First-principles data

* conversion of adsorbed Ir(acac)3 into adsorbed Ir(acac)2 plus adsorbed acac on Ir(211) covered beforehand with 1.1 acac per nm², 1.82 nm² cell, acac: acetylacetonate: harmonic transition-state theory on RPBE//rev-vdW-DF2 (remark: DFT didn't follow the whole path; may be too fast, as any rise to the separated fragments isn't counted; the reactant is unbound in this method, so this means little) log₁₀ of the forward rate constant kf (s⁻¹) at 200 °C -0.2, log₁₀ of the forward rate constant kf (s⁻¹) at 300 °C 2.1, log₁₀ of the forward rate constant kf (s⁻¹) at 400 °C 3.8